Q: What does r2SCAN+rVV10 give for hexagonal Ti2Nb7WSe14S2 in P-6m2?
A: The formation energy from the elements is -1.1 eV/atom.

Q: What does DFT (r2SCAN) give for orthorhombic NiBeSi in Pnma?
A: The formation energy from the elements is -0.3 eV/atom.

Q: What does DFT (r2SCAN) give for hexagonal LiBeP in P63/mmc?
A: The formation energy from the elements is -0.6 eV/atom.

Q: What does DFT (r2SCAN) give for trigonal CuF in P3121?
A: The formation energy from the elements is -1.1 eV/atom.

Q: What does r2SCAN+rVV10 give for triclinic HfSbPS6 in P-1?
A: The formation energy from the elements is -0.8 eV/atom.

Task: estimate the DFT (r2SCAN) result for tetragonal Ti2Co2In in P4/mbm.
Answer: formation energy from the elements -0.3 eV/atom

Q: What does DFT (r2SCAN) give for rock salt ScO?
A: The formation energy from the elements is -3.1 eV/atom.

Task: estimate the DFT (r2SCAN) result for tetragonal Ba5SrAuScHf2Ti2O18 in I-4m2.
Answer: formation energy from the elements -3.1 eV/atom

Experimentally, MnAs (P63/mmc) has a formation enthalpy of -14 kcal/mol (298 K).
Task: estimate the DFT (r2SCAN) result for cubic MnAs in Fm-3m.
Answer: formation energy from the elements -0.4 eV/atom

Q: What does DFT (r2SCAN) give for monoclinic RbN in P21/m?
A: The formation energy from the elements is -0.1 eV/atom.

Q: What does DFT (r2SCAN) give for MnFeSi in Pnma (no spin)?
A: The formation energy from the elements is 0.1 eV/atom.

Q: What does r2SCAN+U give for monoclinic YMnInO5 in C2/m?
A: The formation energy from the elements is -2.5 eV/atom.